PET-OMat-S (machine-learned potential) predicts that InGa2BAs4 (R3m) has a C44 of 33.21 GPa, a Poisson's ratio from the Hill-averaged bulk and shear moduli of 0.269, a Vickers hardness HV from an empirical formula of 5.237 GPa, an isotropic aggregate VP of 4.610 km/s, a polycrystalline transverse sound velocity of 2.591 km/s and a Debye temperature from elastic constants of 303.2 K.